{"formula": "α-quartz SiO2", "case": "P_O defect, charge +1, spin 1, about C1 symmetry, nucleus: O with 2 Si at 1.61 to 1.62 Å, 3.25 Å from the atom with the most spin", "xc": "HSE", "remark": "the ground state is unsure", "principal ¹⁷O hyperfine value (smallest in size) [MHz]": -3.97, "principal ¹⁷O hyperfine value (middle in size) [MHz]": -4.01, "principal ¹⁷O hyperfine value (largest in size) [MHz]": -8.21, "core-polarization part of the isotropic ¹⁷O hyperfine coupling [MHz]": 0.90}
{"formula": "monoclinic HfO2", "case": "La_Hf defect, charge +2, spin 3/2, about C1 symmetry, nucleus: O with 3 Hf at 2.13 to 2.28 Å and 1 O at 2.37 Å, with the most spin", "xc": "HSE", "remark": "a lower, rearranged state exists", "principal ¹⁷O hyperfine value (smallest in size) [MHz]": 25.1, "principal ¹⁷O hyperfine value (middle in size) [MHz]": 25.2, "principal ¹⁷O hyperfine value (largest in size) [MHz]": -95.6, "core-polarization part of the isotropic ¹⁷O hyperfine coupling [MHz]": 34.2}